Calculated properties

## monoclinic La$_{2}$TiVO$_{6}$ (P2$_{1}$/c, monoclinic)
r²SCAN+U results
electron DOS mass m$_{de}$: 3.4 m₀
N$_{c}$ at 300 K: 1.6e+20 per cm³
E(next same-spin CB) − E(lowest CB): 0.04 eV
valence-band hole effective mass: 5.9 m₀
m$_{dh}$*: 7.5 m₀
valence band effective density of states N$_{v}$ at 300 K: 5.2e+20 per cm³

## hexagonal KZnSF (P6$_{3}$mc, hexagonal)
DFT (r2SCAN) results
electron DOS mass m$_{de}$: 0.33 m₀
N$_{c}$ at 300 K: 4.7e+18 per cm³
energy separation to the next conduction band: 0.32 eV
valence-band hole effective mass: 0.91 m₀
m$_{dh}$*: 3.1 m₀
valence band effective density of states N$_{v}$ at 300 K: 1.4e+20 per cm³

## monoclinic K$_{2}$MnIn$_{2}$O$_{6}$ (C2/m, monoclinic)
r²SCAN+U results
electron DOS mass m$_{de}$: 11 m₀
N$_{c}$ at 300 K: 8.8e+20 per cm³
E(next same-spin CB) − E(lowest CB): 0.00 eV
valence-band hole effective mass: 3.9 m₀
m$_{dh}$*: 5.4 m₀
valence band effective density of states N$_{v}$ at 300 K: 3.2e+20 per cm³

## monoclinic NaHgBrF$_{2}$ (P2$_{1}$/m, monoclinic)
r²SCAN+rVV10 results
electron DOS mass m$_{de}$: 0.49 m₀
N$_{c}$ at 300 K: 8.5e+18 per cm³
energy separation to the next conduction band: 1.56 eV
valence-band hole effective mass: 3.9 m₀
m$_{dh}$*: 5.5 m₀
valence band effective density of states N$_{v}$ at 300 K: 3.2e+20 per cm³

## tetragonal Ba$_{2}$MgS$_{2}$Cl$_{2}$ (I4/mmm, tetragonal)
r²SCAN+rVV10 results
electron DOS mass m$_{de}$: 0.87 m₀
N$_{c}$ at 300 K: 2e+19 per cm³
energy separation to the next conduction band: 0.00 eV
valence-band hole effective mass: 0.93 m₀
m$_{dh}$*: 2.1 m₀
valence band effective density of states N$_{v}$ at 300 K: 7.8e+19 per cm³

## TaFeRuGa (F-43m)
DFT (r2SCAN) results
electron DOS mass m$_{de}$: 5.6 m₀
N$_{c}$ at 300 K: 3.3e+20 per cm³
energy separation to the next conduction band: 0.00 eV
valence-band hole effective mass: 0.29 m₀
m$_{dh}$*: 0.67 m₀
valence band effective density of states N$_{v}$ at 300 K: 1.4e+19 per cm³

## orthorhombic Ba$_{2}$CaF$_{6}$ (Immm, orthorhombic)
DFT (r2SCAN) results
electron DOS mass m$_{de}$: 0.54 m₀
N$_{c}$ at 300 K: 9.9e+18 per cm³
energy separation to the next conduction band: 0.61 eV
valence-band hole effective mass: 16 m₀
m$_{dh}$*: 15 m₀
valence band effective density of states N$_{v}$ at 300 K: 1.5e+21 per cm³

## K3PuCl6 (R-3)
r²SCAN+rVV10 results
electron DOS mass m$_{de}$: 14 m₀
N$_{c}$ at 300 K: 1.2e+21 per cm³
E(next same-spin CB) − E(lowest CB): 0.04 eV
energy separation to the opposite-spin conduction band minimum: 1.66 eV
m$_{dh}$*: 15 m₀
valence band effective density of states N$_{v}$ at 300 K: 1.4e+21 per cm³

## triclinic Sm$_{2}$Cu(SO$_{4}$)$_{2}$(TeO$_{3}$)$_{2}$ (P$\bar{1}$, triclinic)
DFT (r2SCAN) results
electron DOS mass m$_{de}$: 19 m₀
N$_{c}$ at 300 K: 2.1e+21 per cm³
E(next same-spin CB) − E(lowest CB): 2.08 eV
m$_{dh}$*: 17 m₀
valence band effective density of states N$_{v}$ at 300 K: 1.8e+21 per cm³
energy separation to the next valence band of the same spin: 0.24 eV

## monoclinic ordered CaHf$_{0.5}$Zr$_{0.5}$O$_{3}$ (P2$_{1}$/c, monoclinic)
DFT (r2SCAN) results
electron DOS mass m$_{de}$: 0.96 m₀
N$_{c}$ at 300 K: 2.4e+19 per cm³
energy separation to the next conduction band: 0.08 eV
valence-band hole effective mass: 1.9 m₀
m$_{dh}$*: 2.7 m₀
valence band effective density of states N$_{v}$ at 300 K: 1.1e+20 per cm³

## cubic NaRaH$_{3}$ (Pm$\bar{3}$m, cubic)
DFT (r2SCAN) results
electron DOS mass m$_{de}$: 0.71 m₀
N$_{c}$ at 300 K: 1.5e+19 per cm³
energy separation to the next conduction band: 2.54 eV
valence-band hole effective mass: 0.79 m₀
m$_{dh}$*: 1.6 m₀
valence band effective density of states N$_{v}$ at 300 K: 5e+19 per cm³

## monoclinic C$_{2}$H$_{4}$O (P2$_{1}$/c, monoclinic)
r²SCAN+rVV10 results
electron DOS mass m$_{de}$: 0.85 m₀
N$_{c}$ at 300 K: 2e+19 per cm³
energy separation to the next conduction band: 0.88 eV
valence-band hole effective mass: 4.9 m₀
m$_{dh}$*: 7.7 m₀
valence band effective density of states N$_{v}$ at 300 K: 5.3e+20 per cm³

## CsZnCl3 (C2/m)
r²SCAN+rVV10 results
electron DOS mass m$_{de}$: 0.45 m₀
N$_{c}$ at 300 K: 7.5e+18 per cm³
energy separation to the next conduction band: 1.18 eV
valence-band hole effective mass: 2.4 m₀
m$_{dh}$*: 3.3 m₀
valence band effective density of states N$_{v}$ at 300 K: 1.5e+20 per cm³

## triclinic CdFeCl$_{14}$ (P1, triclinic)
r²SCAN+rVV10 results
electron DOS mass m$_{de}$: 13 m₀
N$_{c}$ at 300 K: 1.2e+21 per cm³
E(next same-spin CB) − E(lowest CB): 1.61 eV
valence-band hole effective mass: 15 m₀
m$_{dh}$*: 8.7 m₀
valence band effective density of states N$_{v}$ at 300 K: 6.4e+20 per cm³

## rhombohedral Li$_{2}$MnNpO$_{6}$ (R3, rhombohedral)
DFT (r2SCAN) results
electron DOS mass m$_{de}$: 2.8 m₀
N$_{c}$ at 300 K: 1.2e+20 per cm³
E(next same-spin CB) − E(lowest CB): 0.31 eV
energy separation to the opposite-spin conduction band minimum: 0.50 eV
m$_{dh}$*: 15 m₀
valence band effective density of states N$_{v}$ at 300 K: 1.5e+21 per cm³

## tetragonal Zr$_{3}$GeO$_{8}$ (I$\bar{4}$2m, tetragonal)
DFT (r2SCAN) results
electron DOS mass m$_{de}$: 2.8 m₀
N$_{c}$ at 300 K: 1.2e+20 per cm³
energy separation to the next conduction band: 0.00 eV
valence-band hole effective mass: 2.6 m₀
m$_{dh}$*: 4.1 m₀
valence band effective density of states N$_{v}$ at 300 K: 2.1e+20 per cm³

## monoclinic Pu$_{2}$OBr$_{3}$ (C2/m, monoclinic)
r²SCAN+rVV10 results
electron DOS mass m$_{de}$: 21 m₀
N$_{c}$ at 300 K: 2.3e+21 per cm³
E(next same-spin CB) − E(lowest CB): 0.00 eV
valence-band hole effective mass: 9.8 m₀
m$_{dh}$*: 15 m₀
valence band effective density of states N$_{v}$ at 300 K: 1.4e+21 per cm³

## kesterite-type copper zinc germanium sulfide
DFT (r2SCAN) results
electron DOS mass m$_{de}$: 0.20 m₀
N$_{c}$ at 300 K: 2.3e+18 per cm³
energy separation to the next conduction band: 1.12 eV
valence-band hole effective mass: 0.93 m₀
m$_{dh}$*: 1.2 m₀
valence band effective density of states N$_{v}$ at 300 K: 3.1e+19 per cm³

## Ba3Se4I2 (C2/c)
r²SCAN+rVV10 results
electron DOS mass m$_{de}$: 3.5 m₀
N$_{c}$ at 300 K: 1.6e+20 per cm³
energy separation to the next conduction band: 0.12 eV
valence-band hole effective mass: 1.2 m₀
m$_{dh}$*: 1.5 m₀
valence band effective density of states N$_{v}$ at 300 K: 4.5e+19 per cm³

## tetragonal CsK$_{2}$Cd$_{2}$Cl$_{7}$ (I4/mmm, tetragonal)
r²SCAN+rVV10 results
electron DOS mass m$_{de}$: 0.55 m₀
N$_{c}$ at 300 K: 1e+19 per cm³
energy separation to the next conduction band: 1.14 eV
valence-band hole effective mass: 2.2 m₀
m$_{dh}$*: 11 m₀
valence band effective density of states N$_{v}$ at 300 K: 9.7e+20 per cm³

## hexagonal KZnSb (P6$_{3}$/mmc, hexagonal)
r²SCAN+rVV10 results
electron DOS mass m$_{de}$: 0.19 m₀
N$_{c}$ at 300 K: 2.1e+18 per cm³
energy separation to the next conduction band: 0.00 eV
valence-band hole effective mass: 0.34 m₀
m$_{dh}$*: 0.88 m₀
valence band effective density of states N$_{v}$ at 300 K: 2.1e+19 per cm³

## triclinic CaGe$_{2}$O$_{5}$
DFT (r2SCAN) results
electron DOS mass m$_{de}$: 0.36 m₀
N$_{c}$ at 300 K: 5.4e+18 per cm³
energy separation to the next conduction band: 2.43 eV
valence-band hole effective mass: 3.5 m₀
m$_{dh}$*: 6.1 m₀
valence band effective density of states N$_{v}$ at 300 K: 3.8e+20 per cm³

## monoclinic NaPuCl$_{5}$ (C2/c, monoclinic)
r²SCAN+rVV10 results
electron DOS mass m$_{de}$: 8.3 m₀
N$_{c}$ at 300 K: 6e+20 per cm³
E(next same-spin CB) − E(lowest CB): 0.00 eV
energy separation to the opposite-spin conduction band minimum: 1.05 eV
valence-band hole effective mass: 2.5 m₀
m$_{dh}$*: 3.0 m₀

## orthorhombic Rb$_{2}$KGaBi$_{2}$ (Ibam, orthorhombic)
r²SCAN+rVV10 results
electron DOS mass m$_{de}$: 0.088 m₀
N$_{c}$ at 300 K: 6.6e+17 per cm³
energy separation to the next conduction band: 0.74 eV
valence-band hole effective mass: 1.4 m₀
m$_{dh}$*: 3.1 m₀
valence band effective density of states N$_{v}$ at 300 K: 1.3e+20 per cm³